rhombohedral BiIn4Sb3S8 [R-3m]; BEEF-vdW (remark: doubtful: it includes the strain energy of another functional's geometry); enthalpy of mixing ΔH_mix from the R-3m end members InBiS2 and InSbS2: -0.561 meV atom⁻¹